HSE run on Ge on Si's site with added H near the interface of nitrided SiO2 on the polar faces of 4H-SiC, 3.2 Å into 4H-SiC from interface 1, Si face (0001) of 4H-SiC against nitrided SiO2 (remark: one site in one model; a metastable level; this method missed its lab check) finished: transition level above valence band of 4H-SiC (+1/0) = 2.22 eV, transition level above valence band of 4H-SiC (0/-1) = 1.85 eV